Simulation summary

At the HSE06 ΔSCF on r2SCAN+rVV10 geometries level, a surface Zn atom (bonded to 3 O, and to O of the adsorbate; 1.2 Å below the adsorbate-free surface's top heavy atom) beside the adsorbed product of the step O-H* + Ti(OiPr)4 → O-Ti(OiPr)3* + iPrOH on hydroxylated wurtzite ZnO(0001) with a bridging OH density of 5.6 × 10¹⁴ cm⁻² (coverage 0.92 per nm²) (remark: its lab check passed, but had no case like this; the slab has an unscreened polarization field; the slab's own field lowers the top's lines by roughly 0.2 eV against the substrate's; the product may have lower forms) shows a ΔEB(Zn 2p3/2) relative to the substrate line of 0.31 eV.